## LiNbOsSn [No. 216]
MACE-MPA-0+D3(BJ) (machine-learned potential) results
bulk modulus K: 220 GPa

## LaAuAgGe$_{2}$ [No. 119]
DFT-PBEsol results
C$_{33}$: 153.6 GPa
C$_{44}$: 57.57 GPa
unscreened plasma energy averaged over polarisation directions: 4.490 eV
free-carrier plasma energy in the ab plane: 4.455 eV
intraband plasma energy for polarisation parallel to the c axis: 4.559 eV
bulk resistivity × MFP, directional mean: 18.28 10⁻¹⁶ Ω m²

## Mg$_{5}$S$_{2}$Se$_{2}$Te [No. 160]
DFT-PBEsol results
remark: without LO-TO splitting
top zone-centre optical mode: 383 1/cm

## PbSnSSe [R3m], +0.8% uniaxial strain along [1-100]
DFT (LDA) results
average volume per atom: 25.4 A^3/atom

## WTiSiGe$_{3}$ [No. 8]
DFT-PBEsol results
remark: without LO-TO splitting
top zone-centre optical mode: 316 1/cm

## Mg$_{5}$Se$_{2}$Te$_{3}$ [No. 119], -0.8% uniaxial strain along [001]
DFT-HSE06 results
computed smallest valence-to-conduction band gap at the same k-point: 3.070 eV

## Zr6Ni2ON [C2/m]
MS-B86bl results
DOS near E$_{F}$ (about ±0.4 eV): 0.615 states/eV per atom

## Na$_{2}$YAgBr$_{6}$ [No. 146]
DFT-r2SCAN results
C$_{44}$: 4.66 GPa
highest phonon frequency at q = 0 for the cell used in the calculation: 204.8 1/cm
isotropic Poisson ratio (VRH): 0.294
longitudinal wave velocity of the polycrystalline aggregate: 2.365 km/s
isotropic aggregate V$_{S}$: 1.277 km/s
Debye temperature from elastic wave velocities: 134.6 K